Computed values

Compound, Space group, Functional, Remark, net spin moment [μB per atom]
AcTiO3, "Pm-3m, no. 221", DFT-r2SCAN, -, 0.00
Mn2CoB2, "P4/mbm, no. 127", DFT-r2SCAN, -, 1.39
MgZn3Se4, "Pmn2_1, no. 31", r2SCAN+rVV10, -, 0.00
I-phase Cu2MoS4, -, r2SCAN+D4, -, 0.00
Sc35FeSb18P18, "P3m1, no. 156", DFT-PBEsol, -, 0.00
PbThN, "P4/nmm, no. 129", DFT-HSE06, -, 0.00
GdNbO4, "C2/c, no. 15", DFT-r2SCAN, -, 0.00
Sc2Mo, P4/nmm, DFT-r2SCAN, the magnetic order is undecided, 0.21
ScGa15As12P4, R3m, r2SCANh, -, 0.00
Na7Sr8Mn8CoH48, "P1, no. 1", DFT-r2SCAN, the magnetic order is undecided, 0.25
RhPdB, "P2_1/m, no. 11", r2SCAN+rVV10, -, 0.00
AcAs5, "P2_1/m, no. 11", DFT-r2SCAN, -, 0.00
ThPdSi, "P6_3mc, no. 186", DFT-PBEsol, -, 0.00
Fe2RhPt4Cu, "P4mm, no. 99", DFT-r2SCAN, -, 1.11
1T-MoS2, P-3m1, r2SCAN+D4, -, 0.00
B2 LaCd, -, DFT-r2SCAN, -, 0.23